Simulation summary

Within r2SCAN+rVV10, a free-standing (111) film of 5 cation layers cut from cubic (Fm-3m) ZrO2 (at +3% biaxial strain, bare, held to its symmetry) (remark: not checked against measurements; keeps its phase only while its symmetry is held) is found to have a spacing between cation layers 1 and 2 (counted from the surface, mean of both faces) of 2.784 Å and a spacing between cation layers 2 and 3 (counted from the surface, mean of both faces) of 2.844 Å. Within r2SCAN+rVV10, an unsupported (100) thin film of fluorite-structured CeO2 (Fm-3m) with 6 cation layers (with 1 × (O replaced by 2 F) on each face per 29 Å² cell) (remark: not checked against measurements) is found to have a spacing between cation layers 1 and 2 (counted from the surface, mean of both faces) of 2.715 Å, a spacing between cation layers 2 and 3 (counted from the surface, mean of both faces) of 2.718 Å and a spacing between cation layers 3 and 4 (counted from the surface, mean of both faces) of 2.714 Å. Within r2SCAN+rVV10, a wurtzite ZnO (0001) slab model (space group P63mc, 6 cation layers, no substrate) (2×2 cell, with 4 × (F⁻ added on the positive face and H⁺ added on the negative face) per 36 Å² cell) (remark: not checked against measurements; the relaxation didn't fully converge; without spin, though a triplet is lower in r2SCAN+rVV10) is found to have a spacing between cation layers 1 and 2 (counted from the polarization's positive face) of 2.846 Å, a spacing between cation layers 2 and 3 (counted from the polarization's positive face) of 2.656 Å, a spacing between cation layers 3 and 4 (counted from the polarization's positive face) of 2.614 Å, a spacing between cation layers 4 and 5 (counted from the polarization's positive face) of 2.611 Å and a spacing between cation layers 5 and 6 (counted from the polarization's positive face) of 2.605 Å. Within r2SCAN+rVV10, a Pbcn Hf0.5Zr0.5O2 (111) slab in vacuum (5 cation layers) (indexed on a 4.9 × 5.7 × 5.2 Å cell, Hf and Zr in alternate planes, with 1 HF taken up on each face per 48 Å² cell) (remark: not checked against measurements; it may have no barrier to the lower form; sensitive to the arrangement of H; only metastable) is found to have a spacing between cation layers 1 and 2 (counted from the face with the higher vacuum level) of 3.037 Å, a spacing between cation layers 2 and 3 (counted from the face with the higher vacuum level) of 3.044 Å, a spacing between cation layers 3 and 4 (counted from the face with the higher vacuum level) of 3.042 Å and a spacing between cation layers 4 and 5 (counted from the face with the higher vacuum level) of 3.036 Å.